Calculated properties

| compound | case | theory | shortest Sc bond length at the most stable site at the domain wall [Å] | Bader charge of Sc at its most stable site at the domain wall [e] | shortest O bond length at the most stable site at the domain wall [Å] | Bader charge of O at its most stable site at the domain wall [e] | shortest bond length of Sc in the energetically favored domain [Å] | AIM charge of Sc (Bader partitioning) in the domain of lowest energy [e] |
|---|---|---|---|---|---|---|---|---|
| co-substituted Sc_Al–O_N pair at the 180° (21-30) DW in wurtzite-phase AlN | kinked IDB*, kink spacing 2½ cells, migrating by kink motion, charge state +1, defect at fractional coordinates (0.333, 0.667, 0) and (-0.333, 0.333, 0) of the nonpolar parent cell, one defect per 123 Å² of wall | r²SCAN+rVV10 | 1.99 | 1.91 | 1.86 | -1.72 | 2.01 | 1.90 |